{"formula": "m-ZrO2", "case": "O interstitial neighboring a Si dopant on a Zr site (O_i–Si_Zr), charge -1, spin 1/2, about C1 symmetry, nucleus: Zr with 7 O at 2.08 to 2.21 Å, 3.28 Å from the atom with the most spin", "xc": "r2SCAN on HSE06 geometries", "remark": "this charge is never the stable one; the isotropic part is numerically unsure by about 3 MHz; the isotropic part lacks core polarization; in a test radical the isotropic part was over 25% off the all-electron value", "isotropic ⁹¹Zr HFCC [MHz]": 5.33}